DFT results

r²SCAN on r²SCAN+rVV10 geometries gives one He atom in borosilicate glass with a 4:15 molar ratio of boron to silicon (model composition Si30B8O72) (remark: not checked against measurements; the glass is a bond-switching model) a solution energy at the lowest site (from the free gas, negative if bound, median over 5 cells) of -0.01 eV.

rev-vdW-DF2 predicts that CF2 adsorbed on the Rh(100) surface has a shortest bond from adsorbate C to surface Rh of 2.03 Å and a F-C bond length within the adsorbate of 1.36 Å.

optB88-vdW//rev-vdW-DF2 predicts that Ir(hfac)(CO)2* → Ir(CF3C(O)CC(CF3)O)(CO)2* + H* on Ir(211) at 4.4 Al per nm² precoverage (1.82 nm² cell, hfac: hexafluoroacetylacetonate) (remark: the same calculation in rev-vdW-DF2 missed its lab check on clean surfaces' barriers; it may split as it lands; the barrier may be too high, as the path starts above the reactants' lowest state) has an activation barrier from the adsorbed reactant of 1.61 eV.

r²SCAN gives V_Ga close to the coherent In0.5Ga0.5As/InP(001) heterointerface, In0.5Ga0.5As strained to InP (8.1 Å deep in In0.5Ga0.5As, measured from interface 1, 4-fold coordinated by As) (remark: one site in one model; a metastable level in HSE06; the defect moves or rebonds away from this site; a broken-symmetry spin state; the same calculation in HSE06 missed its lab check) a transition level above valence band of In0.5Ga0.5As (0/-1) of 0.19 eV.

HSE06 ΔSCF predicts that an O atom (bonded to 2 Si at 1.62 to 1.64 Å with an angle of 135°; 3.7 Å from the defect's centre; 0.2 Å into the amorphous SiO2 from the interface) at interstitial H (charge +1; 1.7 Å into the Si from the interface) in a stack of SiO2/Si(110) interface (remark: atoms' shifts narrowly missed their lab check; one small model of the interface) has a core-level O 1s binding-energy shift (relative to the mean line inside the amorphous SiO2 without the defect) of -0.46 eV.

HSE06-D3(BJ)//r²SCAN+rVV10 with a ωB97M-V cluster correction predicts that the etch step (*N)SiF3 + HCl(g) → *NH + SiClF3(g) (HCl breaking the last Si-N back bond; once the site has reacted with 2 HF) on OH/NH-terminated β-Si3N4(0001) (6.0 OH/nm², 6.0 NH/nm²) (A_cell = 1.50 nm²) (remark: r2SCAN+rVV10 missed its lab check on barriers; a higher saddle may lie on the way; a proton is already shared or passed in the adsorbed state; other bonds change too; the reference surface relaxed to a lower form; the surface is metastable, as it has a lower form) has an activation barrier (from the adsorbed state) of 1.59 eV.

PBEsol predicts that the band of the Si-O stretch of O bonded to Hf and Si (mixed with the Hf-O stretch of O bonded to Hf and Si; one mode per cell) at the reacting site after the step O-HfCl3* + O → O-HfOCl2* + Cl (earlier: HfCl4 binds at O-H and loses Cl as HCl) on Q³ α-cristobalite SiO2(101) surface (4.9 SiOH nm⁻²) (1.6 nm² per periodic cell) (remark: the product may have lower forms) has a mean length of the stretching bonds of 1.631 Å.

rev-vdW-DF2 predicts that the decomposition of CH3CCHC* to CH2CCHC* and H* on the Sc/Si-terminated (010) surface of ScSi indexed with c < a < b (remark: not checked against measurements) has a reaction energy (each species adsorbed separately) of 0.42 eV.